Calculated properties

According to r2SCAN+rVV10, HfPdNiAl (P-3m1) has a mean atomic volume of 15.4 A^3/atom. According to r²SCAN, phosphorus incorporated on the sulfur sublattice (8-fold site) in tetragonal Np1 S2 (P4/nmm, no. 129) (1 in 16) has an electronic density of states near the Fermi level (within about 0.4 eV) of 0.791 states/eV per atom, a spin polarization around the Fermi energy of 83.65 %, a total magnetic moment per cell of 29.52 μB and a maximum site-projected spin moment of 3.515 μB. At the AM05 level, CdHg2S3 (Cmc21) shows a theoretical HOMO-LUMO gap of 0.082 eV. At the r²SCAN level, the (100) surface of tetragonal titanium orthosilicate (TiSiO$_4$) (P-42$_1$m, no. 113) (6.6 Å film) shows a theoretical bandgap of 2.59 eV. According to rVV10, a neutral platinum vacancy (5-fold site) in tetragonal Ag1 Ca2 Ge4 Pt3 (P-4m2, no. 115) (30-atom cell, from the pure elements) (remark: doubtful: it includes the strain energy of another functional's geometry) has an E$_f$ of 1.27 eV. At the PBEsol level, the (0001) surface of rhombohedral Ni2 Ru5 (R-3m, no. 166) (14.8 Å film) shows an electronic density of states near the Fermi level (within about 0.2 eV) of 1.408 states/eV per atom. According to LAK, the (11-20) surface of trigonal Bi1 Ge1 Li1 Te3 (P3m1, no. 156) (6.4 Å film) (remark: doubtful: it includes the strain energy of another functional's geometry) has a surface energy γ of 0.31 J m⁻². According to LDA, the (010) surface of monoclinic Ag2 Se4 Tl2 U1 (C2/m, no. 12) (8.3 Å film) has a net magnetic moment μ of 0.22 Bohr magnetons per atom. According to HSE06, orthorhombic ordered In$_{0.125}$Ga$_{0.875}$P (Amm2, no. 38) has a theoretical maximum gap around the Fermi energy of 2.225 eV and a theoretical HOMO-LUMO gap of 2.225 eV. At the LDA level, the (010) surface of Ti2VSi2Ge (Cmmm) (12.8 Å film) (remark: doubtful: it includes the strain energy of another functional's geometry) shows a surface energy γ of 1.40 J m⁻². According to PET-OMat-S (machine-learned potential), tetragonal Al2 Co1 Ta1 (P4/mmm, no. 123) has an enthalpy of formation of -0.42 eV atom⁻¹. At the r2SCAN+SOC level, a neutral boron interstitial defect in trigonal Al6 Cu1 Pt3 (P3m1, no. 156) (40-atom cell, from the pure elements) (remark: doubtful: it includes the strain energy of another functional's geometry) shows an E$_f$ of 2.56 eV. At the GAM level, a neutral Ge vacancy in SnGeSi10 (P3m1) (48-atom cell) shows a theoretical HOMO-LUMO gap of 0.000 eV. At the HSE06 level, bismuth incorporated on the hafnium sublattice in trigonal Ba3 Hf2 O9 Zr1 (P-3m1, no. 164) (1 in 6) shows a theoretical maximum gap around the Fermi energy of 1.997 eV, a theoretical HOMO-LUMO gap of 1.304 eV, a total magnetic moment per cell of 1 μB and a maximum site-projected spin moment of 0.193 μB. At the HSE06 level, monoclinic Mo1 Ta2 W4 (Cm, no. 8) (remark: doubtful: it includes the strain energy of another functional's geometry) shows an enthalpy of formation of -0.09 eV atom⁻¹. According to PET-OMat-S (machine-learned potential), a neutral lanthanum antisite on the cobalt site in tetragonal Co1 Ga6 La1 (P4/mmm, no. 123) (32-atom cell, from the pure elements) has an E$_f$ of 3.14 eV. At the PBEsol level, a neutral carbon vacancy in rhombohedral C1 Ga1 Hf2 (R-3m, no. 166) (28-atom cell) shows an electronic density of states near the Fermi level (within about 0.4 eV) of 0.377 states/eV per atom. According to HSE06, tetragonal C1 Ge1 Si4 Sn2 (P-4m2, no. 115) has a theoretical bandgap of 0.00 eV. At the HSE06 level, the (001) surface of MoAl (Fd-3m) (7.7 Å film) shows an electronic density of states near the Fermi level (within about 0.2 eV) of 0.651 states/eV per atom. According to HSE06, a neutral Zn-on-Ir antisite in ZrIr2Zn (Fm-3m) (32-atom cell, from the pure elements) (remark: doubtful: it includes the strain energy of another functional's geometry) has an E$_f$ of 1.62 eV. According to PET-MAD-S 1.6 (machine-learned potential), monoclinic Ir2 Nb1 V4 Zr1 (Pm, no. 6) has a mean atomic volume of 15.3 A^3/atom. According to HSE06, hexagonal Co3 Rh1 (P6$_3$/mmc, no. 194) has an electronic density of states near the Fermi level (within about 0.4 eV) of 0.438 states/eV per atom, a spin polarization around the Fermi energy of -51.91 % and a maximum site-projected spin moment of 2.168 μB. According to PBEsol, the (0001) surface of Bi3Se3O (P63/m) (12.1 Å film) has an electronic density of states near the Fermi level (within about 0.2 eV) of 0.427 states/eV per atom. At the r²SCAN level, rhombohedral Au1 Bi2 Sb1 (R-3m, no. 166) shows a mean atomic volume of 28.5 A^3/atom.